Simulation summary

We ran rev-vdW-DF2 on Sn₃Se₄Te₂ [P-3m1] and found that its C33 is 20.11 GPa, its C44 is 8.92 GPa and its Hill-averaged Poisson ratio is 0.314.
When ordered AlP₀.₅As₀.₅ [R3m] (with the lattice vectors of Ga₂PAs) is calculated with M06-HF, the calculated Eg (direct) is 7.108 eV.
When Li2TiN2 [P-3m1] (+2.4% uniaxial strain along [1-100]) is calculated with r2SCAN, the volume is 8.9 Å^3/atom.
We ran HSE03 on Ta₃W₂Co [P4/mmm] (with the lattice vectors of Ta₃W₂Mo) and found that its calculated VBM–CBM gap is 0.00 eV.
When YZn₂Ge [P4/mmm] (ε_biax = +2.4% in the (001) plane, all other strains zero) is calculated with PBEsol, the calculated VBM–CBM gap is 0.00 eV.
When Nb2WCN2 [Amm2] (+1.5% shear strain between [010] and [001]) is calculated with HSE12+SOC, the density of states within about 0.2 eV of the Fermi energy is 0.049 states/eV per atom, the strain energy per atom is 1.775 meV atom⁻¹ and the tangential stress is 3.594 GPa.
We ran HSE06 on In₂Ga₂N₃As [Pm] and found that its calculated VBM–CBM gap is 0.00 eV.
When delafossite CuAlO₂ [R-3m] (-1% uniaxial strain parallel to [0001]) is calculated with PBEsol, the strain energy per atom is 1.749 meV atom⁻¹ and the tension-positive uniaxial stress is -5.446 GPa.
When In2MnSnS4 [I-42m] is calculated with N12, the formation enthalpy is -0.23 eV atom⁻¹.
When MgPt₂Si [I4/mmm] is calculated with HSE06, the calculated VBM–CBM gap is 0.00 eV.
When Li3PS4 [I-42m] is calculated with TM, the volume is 18.9 Å^3/atom.
When Sc₂Se₃ [R-3m] is calculated with r²SCAN+rVV10, the average electron effective mass is 0.63 m_0.